DFT results

ilmenite-type LiTaO3 (0001) in R-3, 9.7-Å-thick slab; DFT-PBEsol (remark: doubtful: it includes the strain energy of another functional's geometry); surface energy: 0.36 J/m2
SnC (11-20) in P3m1, 3.6-Å-thick slab; DFT-PBE; surface energy: 0.60 J/m2
Ta2WMoN4 (010) in Cm, 7.6-Å-thick slab; BLYP (remark: doubtful: it includes the strain energy of another functional's geometry); surface energy: 0.73 J/m2
zinc-blende FeN (110) in F-43m, 5.9-Å-thick slab; SevenNet-0 (machine-learned potential); surface energy: 1.08 J/m2
GaAl4As5 (100) in Imm2, 8.0-Å-thick slab; DFT-PBEsol; surface energy: 0.79 J/m2
AlB2N3 (010) in Cc, 4.0-Å-thick slab; CHGNet 0.3.0 (machine-learned potential); surface energy: 1.60 J/m2
Pd2Ni3 in Immm, (001) surface, 13.5 Å film; MEAM (force field); surface energy: 1.82 J/m2
Ag3Zn in Pm-3m, (111) surface, 6.9 Å film; PET-OMAD-S (machine-learned potential); surface energy: 0.99 J/m2
IrCuAl2 (110) in Cmme, 8.7-Å-thick slab; rev-vdW-DF2 (remark: doubtful: it includes the strain energy of another functional's geometry); surface energy: 1.83 J/m2
Cu2InAlO4 (11-20) in R-3m, 4.6-Å-thick slab; SevenNet-0 (machine-learned potential); surface energy: 0.79 J/m2
NiAs-type PtSn in P63/mmc, (11-20) surface, 8.2 Å film; DFT-PBEsol; surface energy: 1.26 J/m2
HgMg2SeTe2 (100) in Imm2, 4.5-Å-thick slab; PBEsol+D3 (remark: doubtful: it includes the strain energy of another functional's geometry); surface energy: 0.44 J/m2
Zn2As3I in C2/c, (001) surface, 7.7 Å film; DFT-PBE; surface energy: 0.63 J/m2
fluorite-type CoSi2 (110), 5.6-Å-thick slab; DFT-PBEsol; surface energy: 1.95 J/m2
cubic BAs (110), 8.4-Å-thick slab; DFT (LDA) (remark: doubtful: it includes the strain energy of another functional's geometry); surface energy: 1.83 J/m2
Ni3Sn4 (110) in C2/m, 3.9-Å-thick slab; DFT-r2SCAN (remark: doubtful: it includes the strain energy of another functional's geometry); surface energy: 1.17 J/m2
SrMn2As2 (11-20) in P-3m1, 7.9-Å-thick slab; DFT-PBEsol (remark: not the ground state); surface energy: 0.92 J/m2
In4GaSb5 (100) in Imm2, 4.6-Å-thick slab; PW91 (remark: doubtful: it includes the strain energy of another functional's geometry); surface energy: 0.33 J/m2
beta-Sn3N4 (0001), 8.7-Å-thick slab; DFT-r2SCAN (remark: doubtful: it includes the strain energy of another functional's geometry); surface energy: 1.83 J/m2
Ga2AlN3 (010) in Imm2, 4.7-Å-thick slab; PBE+D3(BJ) (remark: doubtful: it includes the strain energy of another functional's geometry); surface energy: 2.35 J/m2
CoFe (010) in Cmmm, 8.1-Å-thick slab; DFT-PBE; surface energy: 2.26 J/m2
α-Ta2C (10-10), 10.7-Å-thick slab; PET-OMat-S (machine-learned potential); surface energy: 3.22 J/m2
TiSiO4 (100) in Pmn21, 4.2-Å-thick slab; SevenNet-l3i5 (machine-learned potential); surface energy: 1.65 J/m2
hcp Al (10-10), 9.8-Å-thick slab; EAM (force field); surface energy: 0.90 J/m2; vs measured: Al (fcc, Fm-3m): mean surface energy 1.1 J/m²
cristobalite-type GeO2 (001) in P41212, 5.5-Å-thick slab; DFT-PBE; surface energy: 1.38 J/m2
TiMoN2 (11-20) in P-6m2, 5.8-Å-thick slab; PET-MAD-S 1.6 (machine-learned potential); surface energy: 2.36 J/m2
wurtzite InN (11-20) in P63mc, 7.1-Å-thick slab; PBE+D4 (remark: doubtful: it includes the strain energy of another functional's geometry); surface energy: 1.60 J/m2
HfTiO4 (100) in I-4m2, 7.8-Å-thick slab; DFT-r2SCAN; surface energy: 0.89 J/m2
CoCu in P2/m, (001) surface, 22.3 Å film; DFT-PBE (remark: doubtful: it includes the strain energy of another functional's geometry); surface energy: 1.54 J/m2
PbSnSb2 (11-20) in R3m, 8.3-Å-thick slab; PET-MAD-S 1.6 (machine-learned potential); surface energy: 0.21 J/m2
PdNiSi2 (010) in Pmn21, 5.4-Å-thick slab; DFT-PBEsol; surface energy: 1.95 J/m2
MoReS2Te2 (110) in Imm2, 5.1-Å-thick slab; DFT-PBE; surface energy: 0.45 J/m2